Calculated properties

Er2Pd2In (P4/mbm, #127), (201) surface, outermost layer Pd, subsurface Er | r²SCAN | E_surf: 1.17 J/m²
cobalt monoboride (CoB) (Pnma, #62), (001) surface, outermost layer CoB, subsurface CoB | r²SCAN | E_surf: 3.23 J/m²
Al(OH)2I·2H2O (C2/c, #15), (100) surface, outermost layer half a plane of H, subsurface H | r2SCAN+rVV10 | E_surf: 0.28 J/m²
DyPd2Ga (Pnma, #62), (100) surface, outermost layer Dy, subsurface Ga | r²SCAN | E_surf: 1.43 J/m²
TiNb3S6 (P6322), (0001) surface, ending in half a plane of Ti over 3 S | r²SCAN | E_surf: 0.98 J/m²
Sr5CaSe6 (C2/m, #12), (131) surface, outermost layer Sr5CaSe6, subsurface Sr5CaSe6 | r2SCAN+rVV10 | E_surf: 0.52 J/m²
tetragonal Ruddlesden-Popper Sr3Hf2O7 (I4/mmm, #139), (110) surface, outermost layer half a plane of O, subsurface Sr3Hf2O3 | r²SCAN | E_surf: 1.12 J/m²
BaSn3 (P63/mmc, #194), (10-11) surface, outermost layer 2 Sn, subsurface Ba | r²SCAN | E_surf: 0.35 J/m²